| formula | symmetry | functional | result | expt. |
|---|---|---|---|---|
| CdGeRb2Te4 | I-42m | AFQMC on cohesion (with the RPA's size correction) | auxiliary-field QMC cohesive energy E_coh 2.745 eV atom⁻¹; correlation share of E_coh 47 % | - |
| AlAsGaP | R3m | AFQMC on cohesion (with the RPA's size correction) | auxiliary-field QMC cohesive energy E_coh 3.85 eV atom⁻¹ | - |
| SrMg5P4 | P-3m1 | AFQMC on cohesion (with the RPA's size correction) | auxiliary-field QMC cohesive energy E_coh 3.262 eV atom⁻¹; correlation share of E_coh 39 % | - |
| thortveitite-type As2Mg2O7 | - | AFQMC on cohesion (with the RPA's size correction) | auxiliary-field QMC cohesive energy E_coh 4.71 eV atom⁻¹; correlation share of E_coh 43 % | - |
| diamond-cubic Ge | Fd-3m | AFQMC on cohesion (with the RPA's size correction) | auxiliary-field QMC cohesive energy E_coh 4.021 eV atom⁻¹; correlation share of E_coh 46 % | cohesive energy 4.07 eV per atom (heat of sublimation) |
| CaLiP | Pnma | AFQMC on cohesion (with the RPA's size correction) | auxiliary-field QMC cohesive energy E_coh 3.48 eV atom⁻¹; correlation share of E_coh 37.9 % | - |
| Li4CdO3 | Imm2 | AFQMC on cohesion (with the RPA's size correction) | auxiliary-field QMC cohesive energy E_coh 3.75 eV atom⁻¹; correlation share of E_coh 39 % | - |
| zinc-blende MgSe | F-43m | AFQMC on cohesion (with the RPA's size correction) | auxiliary-field QMC cohesive energy E_coh 3.59 eV atom⁻¹; correlation share of E_coh 28.5 % | MgSe (phase not stated): cohesive energy 662 kJ/mol, or 3.43 eV per atom (heats of formation) |